Task: estimate the LDA result for Pb4S2SeTe in Cmmm.
Answer: G_Hill 33.83 GPa, VRH Young's modulus 85.15 GPa, max. Γ phonon freq. (computed cell) 196.5 cm^-1, Poisson's ratio (Voigt–Reuss–Hill average) 0.259, speed of sound (longitudinal, polycrystalline) 3.511 km/s and isotropic aggregate VS 2.004 km/s